Calculated properties

At the transition-state theory on HSE06-D3(BJ)//r²SCAN+rVV10 level, the reaction Si-H* + PH3 → Si-PH2* + H2 on H-terminated Si(110) (one H per top-layer Si atom) (A = 1.25 nm², P = 10 Pa) (remark: r2SCAN+rVV10 missed its lab check on sticking probabilities; with estimated vibrations) shows an Arrhenius activation energy referenced to the adsorbed state at 250 °C of 2.05 eV, a log10 of the first-order rate constant for reaction of the adsorbed species, in s⁻¹, at 250 °C of -8.8, a base-10 logarithm of the reverse rate coefficient in s⁻¹ at 250 °C of -7.4 and a log10 of the reaction probability at 250 °C of -21.3. At the r²SCAN+rVV10 level, m-Hf0.25Zr0.75O2 (space group P21/c) with uncompensated oxygen vacancies at 1.56% of oxygen sites (cell and ions relaxed to zero stress, single Zr24Hf8O63 SQS cell) (remark: not checked against measurements) shows a Hill average of the bulk modulus, KH of 164 GPa and a Hill-averaged shear modulus of 94 GPa. At the rev-vdW-DF2//r²SCAN+rVV10 level, Mo(CO)6(ads) on dehydrated amorphous SiO2, 1.4 free OH per 100 Å², strained Si exposed (0.69 intact molecules per nm²) (remark: the same calculation in r2SCAN+rVV10 missed its lab check; one small patch, and a learned potential made the glass; the surface is metastable, as it has a lower form) shows an energy of adsorption, negative when adsorption is favorable of -0.51 eV. According to HSE06 on r²SCAN+rVV10 geometries, polar orthorhombic (Pca21) ZrO2 with Ti on 6.25% of the cation sites ((001) film at +1% biaxial strain, one quasi-random Zr30Ti2O64 cell, lowest unconstrained path found for polarization reversal in 32 formula units) has a theoretical VBM–CBM gap (at the transition state) of 4.9 eV. According to DFT (r2SCAN), an unsupported nanowire of diameter 0.48 nm with its axis along [100], made of cubic Mo3Si (space group Pm-3n) (6 atoms per unit cell, composition Mo4Si2) (remark: not checked against measurements) has an excess energy with respect to bulk at 0 K with diamond-cubic silicon as the reference for surplus atoms of 1.814 eV per atom and a surface energy per nominal area at 0 K (excess atoms referenced to diamond-cubic Si) of 2.38 J/m^2. At the RPBE + transition-state theory with a kT/h prefactor level, a near-interface Si dangling bond with one Si–Si and two Si–O back bonds in a stack of SiO2 on Si0.75Ge0.25(110) coherently strained to Si (1.4 Å into the amorphous SiO2 from interface 1, total charge 0, reaction: Si-H + H2O → Si-OH + H2) (remark: one path at one site in one model; the products have a lower arrangement; not checked against measurements) shows a log10 of the ZPE-corrected reverse rate constant in s⁻¹ at 125 °C of -5.1 and a log10 of the ZPE-corrected reverse rate constant in s⁻¹ at 400 °C of 2.5. At the ωB97M-V//ωB97X-D3(BJ) level, gaseous Hf(NEtMe)4 (name: tetrakis(ethylmethylamido)hafnium (TEMAH)) (remark: not checked against measurements) shows a vertical IP of 7.40 eV and an adiabatic ionization energy (AIE) of 6.86 eV. According to DFT (r2SCAN), Cu migration by the vacancy mechanism in Zr (space group P63/mmc) (on Zr's site, paired with a vacancy of Zr) (remark: not checked against measurements) has a migration energy in the (001) plane of 0.86 eV, an upper bound on the 3D migration barrier of 0.96 eV, a peak energy of the highest impurity–vacancy exchange step, measured from the most strongly bound impurity–vacancy pair of 0.86 eV and an Eb(solute–vacancy), with Eb > 0 for attraction of 0.08 eV. At the HSE06 ΔSCF on r²SCAN+rVV10 geometries level, a Si atom (in ClH2Si; bonded to 2 H and Cl, and to O of the surface) of reacted SiH2Cl2 (split into ClH2Si (on O and Zn) and Cl (on Ga)) on bare a-InGaZnO4 surface (surface coverage 0.86 nm⁻²) (remark: not checked against measurements; one small patch, and a learned potential made the glass; other products may be lower) shows a binding-energy shift ΔEB of the Si 2p3/2 level from that of Si bound to 2 H and 2 Cl in gaseous SiH2Cl2 of -0.71 eV. At the r²SCAN + harmonic transition-state theory level, the Si2N• dangling-bond center near the nitrided SiO2/Si(110) interface (0.3 Å into the amorphous SiO2 from interface 2, total charge +1, reaction: N-H → bare N + H in a nearby bond) (remark: one path at one site in one model; a carrier stays in the bands, so the reacting atoms have another charge; only H's modes are counted; no tunnelling; not checked against measurements) shows a forward H/D kinetic isotope effect at 125 °C of 4.7, a forward H/D kinetic isotope effect at 400 °C of 2.6, a ratio of reverse rate constants for H and D, kr(H)/kr(D), at 125 °C of 2.1 and a ratio of reverse rate constants for H and D, kr(H)/kr(D), at 400 °C of 1.7. At the DD-r²SCAN level, Ir on the Hf site in baddeleyite-type HfO2 (M_tot = 0 μ_B at q = -1, M_tot = 1 μ_B at q = -2) (remark: a lower electronic state was found; one charge is never the lowest (negative U); one vibration describes it poorly; the host also self-traps holes; from an extrapolated curve; such barriers missed their lab check, and real ones can be far lower) shows a hole capture barrier Eb (classical, CCD, initial charge state q = -2) of 1.73 eV. At the HSE06 on r²SCAN geometries level, an H atom (neighbours Zn at 1.69 Å (which has 3 O), In at 1.98 Å (5 O); nearest O at 2.82 and 2.91 Å) at an O vacancy holding one H (charge +1; as H on metal; the missing O was bonded to 3 In and 1 Zn; nearest metals Zn at 1.9 Å, In at 2.2 Å, In at 2.6 Å, In at 2.7 Å and Zn at 2.7 Å) in amorphous In-Zn-O with In:Zn = 1:1 (remark: such values missed their lab check, which had only other elements; a learned potential made the glass) shows a ²H quadrupole coupling C_Q (eQV_zz/h) of 0.046 MHz and an EFG asymmetry parameter η of 0.58. At the LAK on r²SCAN geometries level, an O atom (neighbours Zn at 1.93 Å (which has 5 O), Zn at 1.94 Å (3 O), Zn at 2.03 Å (5 O), In at 2.17 Å (6 O); 3.0 Å from the defect) at an O vacancy holding one H (charge -1; as H on metal; the missing O was bonded to 4 Zn; nearest metals Zn at 1.8 Å, Zn at 1.9 Å, Zn at 2.4 Å, Zn at 2.6 Å and Zn at 3.2 Å) in amorphous In-Zn-O with In:Zn = 1:5 (remark: such values missed their lab check; a learned potential made the glass; it may ionize in a larger cell; metals trap two of the electrons, and in HSE06 such forms are almost never as stable as charge +1) shows an oxygen-17 quadrupolar coupling C_Q of -1.71 MHz and an EFG asymmetry parameter η of 0.73. At the ωB97X-D3(BJ) level, gaseous GaMe(NH3) (name: ammine(methyl)gallium) shows a Ga partial atomic charge (Hirshfeld) of 0.10 e, a Hirshfeld charge of the methyl ligand of -0.28 e and an ammine ligand charge (Hirshfeld) of 0.19 e. At the r²SCAN+rVV10//rev-vdW-DF2 level, the PtSi(011) surface reaction SiHOC(CH3)(CHC(CH3)(O)) → SiOC(CH3)(CHC(CH3)(O)) + H (all species adsorbed, Si termination, axes b < a < c) (remark: not checked against measurements) shows a reaction energy for separately adsorbed reactants and products of -0.07 eV. At the optB88-vdW//rev-vdW-DF2 level, cubic Zr3Al (space group Pm-3m) (remark: not checked against measurements) shows a harmonic ΔG of formation at 200 °C of -0.294 eV per atom, a harmonic ΔG of formation at 300 °C of -0.291 eV per atom and a harmonic ΔG of formation at 400 °C of -0.287 eV per atom. According to r²SCAN + a Boltzmann size-effect model, hexagonal LuPdIn (space group P-62m) ((10-11) surface orientation, [-12-10] transport direction, no grain boundaries, purely diffuse surface scattering) (remark: not checked against measurements; its bulk resistivity comes from a calculation that missed its lab check; the phonons aren't converged) has an electrical resistivity at T = 295 K for a square cross-section interconnect line with 5 nm width of 94.3 uOhm cm, an electrical resistivity at T = 295 K for a square cross-section interconnect line with 10 nm width of 75.7 uOhm cm and an electrical resistivity at T = 295 K for a square cross-section interconnect line with 20 nm width of 65.9 uOhm cm. At the HSE06 on r²SCAN geometries level, a Ga atom (neighbours O at 1.82, 1.84, 1.86 and 1.91 Å; nearest metal Ga at 3.05 Å; 3.73 Å from the defect) at an O vacancy (charge +1; the missing O was bonded to 1 In and 2 Ga; nearest metals Ga at 1.6 Å, Ga at 1.7 Å, In at 2.6 Å, Ga at 3.3 Å and In at 3.7 Å) in amorphous In-Ga-O with In:Ga = 1:5 (remark: a learned potential made the glass; this form is never the stable one in HSE06) shows a s contribution to the local spin moment in the PAW sphere of 0.003 electrons, a l = 1 projected spin population in the atom's PAW augmentation sphere of 0.005 electrons and an atomic d spin population ρd within the PAW radius of 0.001 electrons. According to ωB97X-D3(BJ), an intermediate of the gas-phase ligand exchange HfI4 + AlCl3 → HfClI3 + AlCl2I (singlet, with both the old and the new bonds) has a scissile Hf–I bond distance of 3.01 Å, a Mayer bond order of the reaction's scissile Hf–I bond of 0.52, a scissile Al–Cl bond distance of 2.18 Å, a Mayer bond order of the reaction's scissile Al–Cl bond of 0.89, a r_Hf–Cl (bond formed during the reaction) of 2.70 Å and a bond order (Mayer) of the Hf–Cl bond formed on going from reactants to products of 0.42. According to DFT (PBEsol), Ti at the Σ5 (001) twist grain boundary in bcc Mo (one solute atom per 0.99 nm²) (remark: the same calculation in r2SCAN missed its lab check) has an E_seg at the most favorable segregation site, relative to a substitutional site in bulk Mo (negative if bound) of 0.18 eV. At the DLPNO-CCSD(T)/CBS//B3LYP-D4 plus ωB97M-V/SMD solvation with no outer waters and a literature proton hydration energy level, the aqueous equilibrium [WO2(C2H4O2)(OH)2(H2O)] ⇌ [WO2(C2H3O2)(OH)2(H2O)]⁻ + H⁺ (ligand, in any protonation state: acetate) (remark: the same calculation in ωB97M-V/SMD missed its lab check; the method's mean absolute error on like measurements is 4.4 log units) shows an acid ionization constant (pK_a) at 25 °C of 1.8. According to DFT (LDA), polar orthorhombic (Pca21) ZrO2 with 6.25% Si on the cation sites, the dopants filling adjacent cation planes in turn, normal to the b axis (stress-free Zr30Si2O64 supercell, uniform polarization switching through the Pbcm phase, oxygen passing through the cation planes) (remark: the same calculation in r2SCAN+rVV10 missed its lab check; real films switch at far lower fields) has an intrinsic Ec from the steepest slope of the path (forward) of 20.5 MV/cm and a backward intrinsic coercive field (maximum-slope estimate from the switching path) of 20.6 MV/cm. According to r²SCAN+rVV10, CaTiO3 perovskite ((001)-oriented film, in-plane lattice constants fixed to those of SrVO3, space group P21/m) (remark: not checked against measurements) has a proportion of the valence band edge derived from oxygen states of 0.96 and a relative contribution of Ti orbitals to the CB edge of 0.95. According to DFT (PBEsol), P at the Cu(111)/α-quartz SiO2(0001) coincidence interface with O-terminated SiO2 (1 solute per 0.66 nm², 4:1 surface unit cell match, twist angle 0°, SiO2 strain 2.8% and 2.8%) (remark: the same calculation in r2SCAN missed its lab check; an idealized interface, with no sites tried inside the SiO2; the conductor would break within itself first; the bare oxygen-rich face may have a lower form) has a Rice-Wang change in work of separation per solute atom, solute on the Cu fracture surface (negative if embrittling) of -0.40 eV. At the harmonic transition-state theory on rev-vdW-DF2 level, Al–H bond cleavage in AlH(N(CH3)3)* to form Al(N(CH3)3)* and H* on W(110) (remark: this method missed its lab check on barriers) shows a log10 k_fwd (s⁻¹) at 200 °C of 12.6, a log10 k_fwd (s⁻¹) at 300 °C of 12.7, a log10 k_fwd (s⁻¹) at 400 °C of 12.8 and a log10 of the reverse rate coefficient in s⁻¹ per surface site at 300 °C, for unit coverages of the reacting species of 11.1. According to PBEsol on HSE06 geometries, Co on the Ga site in beta-Ga2O3 (space group C2/m) (charge +1, spin 1/2, on the Ga site with 6 O at a mean 2.00 Å, about Cs symmetry, nucleus: O with 1 Co at 1.90 Å and 3 Ga at 1.90 to 2.13 Å, 1.9 Å from the atom with the most spin) has an isotropic hyperfine parameter a for ¹⁷O of -1.13 MHz, a uniaxial hyperfine constant b of the oxygen-17 nucleus (A∥ = a + 2b) of 3.04 MHz, an oxygen-17 quadrupole coupling constant (QCC) of -3.92 MHz and a net unpaired spin inside the atomic Voronoi polyhedron of -0.002 electrons. According to rev-vdW-DF2, atomic S adsorbed on bare NiAl(110) (coverage 1.08 per nm²) has a length of the shortest adsorbate-to-surface S-Ni bond of 2.27 Å. At the a mean-field microkinetic model on RPBE//rev-vdW-DF2 (worse than guessing on published processes) level, IrSi deposition on the Si-terminated (011) face of IrSi (indexed with b < a < c) by thermal ALD with successive exposures to IrF6 and SiH2Cl2 (doses: 10 Pa for 2 s then 100 Pa for 10 s, with 5 s purges) (remark: this model missed its lab check; some by-products' volatility is assumed; saturation is unsure, as dense layers rebuild the surface; no growth of IrSi; that may be false, as this functional puts deposition too far uphill) shows a net Ir GPC at 400 °C of 0.00 atoms/nm² and a net Si GPC at 400 °C of 0.00 atoms/nm². At the harmonic transition-state theory on optB88-vdW//rev-vdW-DF2 level, the reaction RuHCl(CO)3* + H* → RuCl(CO)3* + H2* on Al-terminated RuAl(100) (remark: the same calculation in rev-vdW-DF2 missed its lab check on barriers) shows a base-10 logarithm of the per-site forward rate constant in s⁻¹ at 200 °C and unit coverages of 0.0, a base-10 logarithm of the per-site forward rate constant in s⁻¹ at 300 °C and unit coverages of 2.2, a base-10 logarithm of the per-site forward rate constant in s⁻¹ at 400 °C and unit coverages of 3.7 and a log10 of the reverse rate coefficient in s⁻¹ per surface site at 300 °C, for unit coverages of the reacting species of 2.9. At the ωB97X-D3(BJ) level, the bimolecular gas-phase exchange MoO2Cl2 + AlH3 → MoH(O)2Cl + AlH2Cl shows an entropy of the singlet transition state for step 2 of 2 relative to the separated reactants at 298 K and 1 bar of -150.1 J/(mol K) and a ΔZPE‡ relative to separated reactants (singlet path, step 2 of 2) of 10.6 kJ mol⁻¹. At the DFT (PBEsol) level, a single Cu adatom on Rh(111) shows a shortest interatomic distance to Rh at the top of the lowest hopping barrier of 2.40 Å, a Δz from the clean surface's topmost atom, at the saddle point of the hop with the lowest activation energy of 1.93 Å, a Bader charge at the transition state for the most favourable hop of 0.18 e and a magnitude of the adatom's Hirshfeld spin moment at the transition state of the lowest-barrier hop of 0.00 μ_B. According to r²SCAN + transition-state theory with a kT/h prefactor, a Ge dangling bond (backed by three Ge) near the interface of GeO2 on Ge(001) (1.5 Å into the Ge from interface 2, total charge 0, reaction: Ge-H → H in one of that atom's back bonds) (remark: one path at one site in one model; not checked against measurements) has a log10 of the forward rate constant (s⁻¹) from the ZPE-corrected barrier at 125 °C of 0.8, a log10 of the forward rate constant (s⁻¹) from the ZPE-corrected barrier at 400 °C of 6.0, a log10 of the ZPE-corrected reverse rate constant in s⁻¹ at 125 °C of 8.4 and a log10 of the ZPE-corrected reverse rate constant in s⁻¹ at 400 °C of 10.5.